Calculated properties

spinel ZnAl2S4 | DFT-r2SCAN | volumetric mass density 3.27 g/cm³ | formation energy ΔE_cp relative to the most competing phases -27 meV atom⁻¹ | cohesive energy 4.13 eV per atom; vs measured: density = 3.25 g/cm³ (spinel, experimental density)
MnAl5 [R-3c] | r2SCAN with spin-orbit coupling, self-consistent | K (self-consistent r2SCAN+SOC) 0.12 MJ/m³ | self-consistent r2SCAN magnetic anisotropy energy per magnetic atom 0.0692 meV